Sr$_2$Mg$_6$Zn$_3$ (P$\bar{6}$2m), (10$\bar{1}$0) face, 22.1 Å film by HSE12s → work function 3.20 eV
SrFe2P2 (I4/mmm), (101) surface, 3.6 Å film by HSE06 (remark: doubtful) → work function 4.39 eV
Ag$_3$CuAl$_3$ (I4mm), (110) face, 10.5 Å film by vdW-DF-cx (remark: doubtful: the k-mesh, or the interpolation on it, may be too coarse) → work function 4.32 eV
Nb$_7$Mo (I4/mmm), (100) face, 9.2 Å film by HSE06 → work function 4.59 eV
LaRhPdSbAs, thin (100)-oriented layer, about 9 Å thick (on the ordered crystal's own axes) by rMGGAC → work function 4.12 eV
CrFe2Al (P4/mmm), (110) surface, 7.8 Å film by r2SCAN (remark: doubtful) → work function 4.41 eV
Fe$_2$Pt$_3$Al (Cmmm), (010) face, 11.7 Å film by HISS → work function 4.69 eV
B8 aluminum phosphide, (10$\bar{1}$0) face, 18.6 Å film by HSE06 → work function 6.09 eV
Y$_6$CSe$_5$ (C2/m), (010) face, 5.9 Å film by PBEsol → work function 2.99 eV
Sr$_2$Ag$_2$In, thin (101)-oriented layer, about 9 Å thick (on the ordered crystal's own axes), with Ca for the outermost Sr by HISS → work function 2.98 eV
MoRuGe, thin (11$\bar{2}$0)-oriented layer, about 8 Å thick (on the ordered crystal's own axes), with Co for the outermost Ru by HSE06 → work function 4.53 eV
La$_2$Cu$_2$O$_5$ (Pbam), (010) face, 10.4 Å film by PBEsol → work function 4.24 eV
molybdenum monoboride (MoB), thin (100)-oriented layer, about 8 Å thick, with W for the outermost Mo by PBEsol → work function 4.82 eV
scandium(III) sulfide (Sc$_2$S$_3$), point defect Bi$_{S}$ (3-fold site) in a sheet, 1 in 21 by LDA (remark: doubtful) → work function 5.66 eV
Co$_3$NiCu$_3$ (Imm2), (010) face, 8.7 Å film by BEEF-vdW → work function 4.81 eV
YFeGe$_2$ (R$\bar{3}$m), (11$\bar{2}$0) face, 8.0 Å film by v2-sregTM (remark: not the ground state; doubtful) → work function 4.12 eV
Ti$_5$In$_6$ (Immm), (001) face, 6.6 Å film by r²SCAN+D3(BJ) → work function 4.04 eV
Pt$_4$PdZn$_5$ (P4/mmm), (110) face, 8.0 Å film by HSE06 → work function 4.50 eV
V$_2$Ru$_2$Ga (Cmcm), (110) face, 11.9 Å film by LDA → work function 3.70 eV
Mg$_3$PdIn (C2/m), (100) face, 10.2 Å film by r2SCAN → work function 3.53 eV
TaRuRhGe (I-4m2), (100) surface, 8.0 Å film by PBEsol → work function 4.64 eV
La$_2$Zn$_2$In (P4/mbm), (100) face, 7.2 Å film by N12 → work function 2.32 eV
YCoRuGe$_2$ (I$\bar{4}$m2), (100) face, 6.1 Å film by PBEsol → work function 4.37 eV
NbIr$_2$Cu (I4/mmm), (100) face, 5.9 Å film by PBEsol → work function 4.80 eV